Q: What does PBE+D3(BJ) give for SnReS4 (#187) (+3% uniaxial strain along [1-100])?
A: The a is 3.477 Å, the c lattice constant is 11.62 Å, the density is 6.052 g/cm³, the mean nearest-neighbour (NN) spacing is 2.493 Å, the distance from tin to the closest atom in its first coordination shell is 2.567 Å and the longest Sn bond length in the first coordination shell is 2.587 Å.

Q: What does GGA-PBEsol give for HfZrO4 (#7) (at 7.5 GPa)?
A: The a is 5.003 Å, the cell length b is 5.184 Å, the c lattice constant is 5.116 Å, the density is 8.443 g/cm³ and the mean nearest-neighbour (NN) spacing is 2.050 Å.

Task: estimate the GGA-PBEsol result for Fe3Co5 (Amm2).
Answer: a 4.095 Å, cell length b 4.907 Å, c lattice constant 8.522 Å, density 8.962 g/cm³, mean nearest-neighbour (NN) spacing 2.435 Å and distance from iron to the closest atom in its first coordination shell 2.422 Å

Task: estimate the GGA-PBE result for SmMn4Cu5Si4 (#140).
Answer: a 7.956 Å and c lattice constant 12.03 Å

Task: estimate the GGA-PBEsol result for AlIn3N2As2 (#6) (-0.75% uniaxial strain along [100]).
Answer: a 5.132 Å, cell length b 3.659 Å, c lattice constant 8.034 Å, density 6.048 g/cm³, mean nearest-neighbour (NN) spacing 2.184 Å and distance from aluminum to the closest atom in its first coordination shell 1.879 Å

Task: estimate the r²SCAN result for Sn2GeSi (#160).
Answer: a 4.269 Å, c lattice constant 21.35 Å, density 4.997 g/cm³ and mean nearest-neighbour (NN) spacing 2.590 Å

Task: estimate the GGA-PBE result for SrPbTi2O6 (#225) (-1.5% uniaxial strain along [111]).
Answer: a 7.892 Å, density 6.577 g/cm³, mean nearest-neighbour (NN) spacing 2.133 Å, distance from oxygen to the closest atom in its first coordination shell 1.973 Å, longest O bond length in the first coordination shell 1.973 Å and average transverse strain 0.381 %

Task: estimate the r²SCAN result for W2Mo3 (#12) (-1.5% uniaxial strain along [100]).
Answer: a 10.05 Å, cell length b 3.172 Å, c lattice constant 7.048 Å, density 13.87 g/cm³, mean nearest-neighbour (NN) spacing 2.718 Å and distance from tungsten to the closest atom in its first coordination shell 2.717 Å